Compound; Symmetry; System; Theory; Remark; Result
monoclinic CsBeBr₃; C2/m; neutral Be vacancy, 40-atom supercell, referenced to the pure elements; PBEsol; -; defect formation energy 4.3 eV
orthorhombic Nb₅Cr(010) surface; Cmmm; 13.4 Å thick film; PBEsol; -; work function 4.6 eV
rhombohedral Sr₂TeBr₂; R3̄m; neutral Te-on-Br antisite defect, 35-atom supercell, referenced to the pure elements; r2SCAN+D4; -; defect formation energy 3.1 eV
monoclinic Cs₂SnHg₂Te₄(010) surface; C2/m; 9.4 Å thick film; WC; doubtful: it includes the strain energy of another functional's geometry; surface energy 0.3 J/m2
rhombohedral Y₂SiSe(112̄0) surface; R3̄m; 8.1 Å thick film; r2SCAN; -; work function 3.7 eV
YZr2Pt9; P4/mmm; -; r2SCAN; -; "lattice constant a 4.046 Å; lattice constant c 12.14 Å"
rhombohedral RbWCl₆; R3̄m; Mn-on-W substitution, substituted fraction x = 1/4; r2SCAN; doubtful: the cells may be in different spin or electronic states, so their differences needn't come from the stated change; density of states within about 0.4 eV of the Fermi level 0.237 states/eV per atom
orthorhombic NaCN₄H₃O; Pmma; freestanding sheet, 2L; r2SCAN; -; electron affinity 1.8 eV